clean (110) surface of RuAl, surface Ru atom (bonded to 6 Al and 4 Ru, and to Cl of the adsorbate; 0.1 Å above the adsorbate-free surface's top heavy atom; one of 2 alike) beside intact adsorbed SOCl2, coverage 1.00 per nm² by r2SCAN+rVV10 (remark: partly dissociated, with a bond stretched by over 18%; at best metastable, as a reacted form is lower) => shortest bond length Ru-Al 2.53 Å, longest bond length Ru-Al 2.64 Å, shortest bond length Ru-Ru 2.92 Å, longest bond length Ru-Ru 3.11 Å, bond length Ru-Cl (to the adsorbate) 2.39 Å